Formula, Symmetry, System, Method, WF [eV]
Hf3CN2 (011), Immm, "outermost layer half a layer of Hf, subsurface N, Hf and C", r²SCAN, 3.09
IrGd3 (010), Pnma, "outermost layer Gd, subsurface GdIr", r²SCAN, 2.70
Ga4Sr (101), I4/mmm, "outermost layer half a layer of Sr, subsurface Ga", r²SCAN, 2.99
AlNb2C MAX phase (0001), P6_3/mmc, "outermost layer Nb, subsurface C", r²SCAN, 4.73
V3Te (111), Pm-3n, "outermost layer Te, subsurface 3 V", r²SCAN, 3.90
FeB-type YCu, Pnma, "(100) surface, ending in Y over Cu", r²SCAN, 2.58
Ir4Fe (110), I4/m, "outermost layer Fe, subsurface Ir", r²SCAN, 4.28
CuPt2S4, P2/m, "(10-1) surface, ending in S over Pt2S2", r²SCAN, 5.75
TiZr4HfSi4 (201), P4/m, "outermost layer 2 Si, subsurface 2 Zr", r²SCAN, 4.09
YFe4Ge2, P42/mnm, "(001) surface, ending in YFe4Ge2 over YFe4Ge2", r²SCAN, 3.86
LaMgNiSn2, P4/nmm, "(112) surface, ending in Ni over Sn", r²SCAN, 3.93
Al2Np (110), Fd-3m, "outermost layer Al, subsurface NpAl", r²SCAN, 4.21
Hf5Si4 (110), P4_12_12, "outermost layer Hf5Si4, subsurface 2 Si", r²SCAN, 4.42
SrSi2, P4332, "(210) surface, ending in Si over Si and Si", r²SCAN, 3.58
Gd2CBr (10-10), P6_3/mmc, "outermost layer Br (out of Gd2Br), subsurface 2 Gd (out of Gd2Br) and 2 C", r²SCAN, 2.44
GaBaGe (10-10), P6_3/mmc, "outermost layer 0.5 Ba (out of 2 Ba), subsurface Ga (out of GaGe), Ge (out of GaGe), 1.5 Ba (out of 2 Ba) and GaGe", r²SCAN, 2.58